Computed values

Task: estimate the DFT (PBE) result for the (110) face of zinc-blende gallium arsenide [F4̄3m] (12.2 Å film).
Answer: ionization potential 4.90 eV
Measurements on it find an ionisation energy of 5.47 eV (single crystal, (110) face, cleaved surface, photoelectric yield spectra).

Q: What does MS2 give for neutral V_Sr in strontium hafnium ruthenium oxide (Sr₂HfRuO₆) [I4/m] (30-atom cell)?
A: The near-E_F spin polarization is -75.30 %.

Q: What does DFT-LDA give for InPbTe2 [P4/mmm] (remark: doubtful: it includes the strain energy of another functional's geometry)?
A: The formation enthalpy is -0.33 eV/atom.

Q: What does DFT (PBE) give for neutral V_O in rutile-type iridium oxide (24-atom cell, Ir-rich)?
A: The ΔE_f is 2.09 eV.

Task: estimate the PBE0 result for Al2AsP [P-4m2] (remark: doubtful: it includes the strain energy of another functional's geometry).
Answer: mixing enthalpy with respect to F4̄3m AlAs and F4̄3m AlP 8.590 meV atom⁻¹

Task: estimate the DFT (PBE) result for HfZrTiSiO₈ [I4̄m2].
Answer: cell volume per atom 11.8 A^3/atom

Task: estimate the HSEsol result for the (100) face of indium gallium arsenide (InGa₂As₃) [Imm2] (10.2 Å film).
Answer: electron affinity (EA) 3.89 eV

Q: What does WC give for the (11-20) surface of SnSiGe2 [R3m] (8.2 Å film, hydrogen-capped)?
A: The electron affinity (EA) is 3.39 eV.

Q: What does DFT (PBE) give for vanadium aluminum carbide MAX phase?
A: The near-Fermi-level density of states (DOS, window half-width ≈ 0.2 eV) is 0.580 states/eV per atom.

Q: What does DFT (PBE) give for neutral V_K in potassium copper niobium oxide (KCuNb₂O₆) [R32] (40-atom cell) (remark: doubtful: the moment doesn't fit the electron count, so bands are partly filled on this k-mesh)?
A: The calculated largest gap near E_F is 1.071 eV and the calculated highest occupied to lowest unoccupied eigenvalue gap is 0.000 eV.

Task: estimate the DFT (PBE) result for the (101̄0) face of delta′-niobium nitride [P6₃/mmc] (10.2 Å film) (remark: doubtful: it includes the strain energy of another functional's geometry).
Answer: surface formation energy 2.23 J/m2

Q: What does DFT (PBE) give for Sb_Zr in Zr₃Ge₃N₈ [R3] (1 in 6) (remark: doubtful: it includes the strain energy of another functional's geometry)?
A: The energy of substitution is 5.75 eV.